Crystal & System & Method & Result \\
\hline
the transition state of the gas-phase protolysis SiF(OCH3)3 + HF → SiF2(OCH3)2 + CH3OH & singlet path & ωB97X-D3(BJ) & magnitude of the imaginary frequency 526 cm-1; total Hirshfeld charge on the first reactant's atoms 0.08 e \\
transition state of the gas-phase ligand exchange Ti(N(CH3)2)4 + Al(CH3)2Cl → Ti(N(CH3)2)3Cl + Al(N(CH3)2)(CH3)2 & reaction path with 2S+1 = 1 & ωB97X-D3(BJ) & magnitude of the imaginary frequency 72 cm-1; total Hirshfeld charge on the first reactant's atoms 0.14 e \\
the transition state of the gas-phase ligand exchange Sn(N(CH3)2)4 + BH3 → SnH(N(CH3)2)3 + BH2N(CH3)2 & singlet path & ωB97X-D3(BJ) & magnitude of the imaginary frequency 194 cm-1; Sn-B distance (additional bond between the two reactants) 2.72 Å; Sn-B Mayer bond order (additional bond between the two reactants) 0.21; total Hirshfeld charge on the first reactant's atoms 0.14 e \\
the transition state of the gas-phase protolysis WOF4 + HN(CH3)2 → WO(N(CH3)2)F3 + HF & singlet path & ωB97X-D3(BJ) & magnitude of the imaginary frequency 62 cm-1; total Hirshfeld charge on the first reactant's atoms -0.16 e \\
MoClF₃ + HF → MoF₄ + HCl TS (protolysis, gas phase) & reaction path with spin multiplicity 3 & ωB97X-D3(BJ) & magnitude of the imaginary frequency 172 cm-1; total Hirshfeld charge on the first reactant's atoms -0.03 e; net spin population on the first reactant's atoms 1.97 \\
transition state of the gas-phase ligand exchange Ir(acac)(cod) + AlCl3 → Ir(cod)Cl + Al(acac)Cl2 & singlet path, step 1 of 2; acac: acetylacetonate, cod: 1,5-cyclooctadiene & ωB97X-D3(BJ) & magnitude of the imaginary frequency 229 cm-1; C-Al distance (shorter additional bond between the two reactants) 2.35 Å; C-Al Mayer bond order (shorter additional bond between the two reactants) 0.37; C-Al distance (longer additional bond between the two reactants) 2.45 Å; C-Al Mayer bond order (longer additional bond between the two reactants) 0.14; total Hirshfeld charge on the first reactant's atoms 0.27 e \\
transition state of the gas-phase ligand exchange Ir(acac)(CO)2 + TiCl4 → IrCl(CO)2 + Ti(acac)Cl3 & singlet path, step 2 of 2; acac: acetylacetonate & ωB97X-D3(BJ) & magnitude of the imaginary frequency 80 cm-1; Ir-Cl distance (additional bond between the two reactants) 2.68 Å; Ir-Cl Mayer bond order (additional bond between the two reactants) 0.26; total Hirshfeld charge on the first reactant's atoms 0.23 e \\
transition state for the protolysis reaction Al(CH₃)₂Cl + (CH₃)₂NNH₂ → Al(CH₃N(CH₃)NH)(CH₃)Cl + CH₄ in the gas phase & reaction path with 2S+1 = 1 & ωB97X-D3(BJ) & magnitude of the imaginary frequency 1490 cm-1; Al-H distance (additional bond between the two reactants) 1.78 Å; Al-H Mayer bond order (additional bond between the two reactants) 0.18; total Hirshfeld charge on the first reactant's atoms -0.06 e \\